DFT results

* CaMgPuN₃ (No. 11): r²SCAN total magnetic moment per atom 0.5 μB per atom